At the r2SCAN+U level, FeTi4Sn3O16 (Cmmm) shows a formation energy from the elements of -2.51 eV per atom.
At the DFT-r2SCAN level, cubic Cs6MgGe8 (cesium magnesium germanide) (Pa-3, No. 205) shows a bulk modulus B of 13 GPa.
According to DFT-r2SCAN, Ca2ZnAl (Pmc21) has a formation energy from the elements of -0.24 eV per atom.
According to DFT-r2SCAN, the (201) surface of Li4Sc3Zr7Co8Cu3Sn6Sb4 (Cm) (no spin) (remark: may be polar) has a surface energy γ of 1.59 J/m2.